W3MoRh2 [Fmm2] by BEEF-vdW → formation energy 0.19 eV/atom
Ta2Nb4Mo3W3 [Cm] by rev-vdW-DF2 → density of states N(E) averaged over approximately E_F ± 0.4 eV 0.743 states/eV per atom
LaPd2Ga [R-3m] by DFT (PBEsol) → C13 68.43 GPa, C33 115.3 GPa, C44 24.91 GPa, isotropically averaged Drude plasma energy 5.240 eV, ab-plane unscreened plasma frequency 5.927 eV, Drude plasma frequency for light polarized along c 3.480 eV
NbZr3Ga2 [Fmm2] by hybrid DFT (HSE06) → calculated band gap 0.00 eV